First-principles data

compound & case & theory & remark & result \\
\hline
SnO2 (P42/mnm) with F on 2.08% of the O sites (1.1×10²¹ cm⁻³) & periodic array of neutral dopants, at the undoped r2SCAN lattice, site symmetry mm2 & r²SCAN & not checked against measurements & mean nearest-neighbour distance of fluorine 2.196 Å; minimum nearest-neighbour distance of F 2.170 Å; maximum F–ligand bond length 2.209 Å; shift of F away from its nominal lattice site 0.02 Å; mean bond distance between the atom to be replaced and its first neighbours in the perfect host crystal 2.064 Å \\
F-doped ZnO (P63mc, 6.25% of O sites substituted, 2.6×10²¹ cm⁻³) & ordered array of charge-neutral dopants, undoped r2SCAN cell parameters, dopant point group 3m & r²SCAN & not checked against measurements & mean nearest-neighbour distance of fluorine 2.131 Å; minimum nearest-neighbour distance of F 2.116 Å; maximum F–ligand bond length 2.178 Å; shift of F away from its nominal lattice site 0.02 Å; mean bond distance between the atom to be replaced and its first neighbours in the perfect host crystal 1.973 Å \\
β-Ga$_{2}$O$_{3}$ (C2/m) with substitutional F_O at a concentration of 1.6×10²¹ cm⁻³ (2.78% of O sites) & periodic array of neutral dopants, site beside 3 Ga (1 of them tetrahedral), at the undoped r2SCAN lattice, site symmetry m & r²SCAN & not checked against measurements; another form is close in energy, and other methods may prefer it & mean nearest-neighbour distance of fluorine 2.084 Å; minimum nearest-neighbour distance of F 1.935 Å; maximum F–ligand bond length 2.159 Å; shift of F away from its nominal lattice site 0.11 Å; mean bond distance between the atom to be replaced and its first neighbours in the perfect host crystal 1.909 Å; ⟨Δa/a⟩ expected on full cell relaxation 0.400 % \\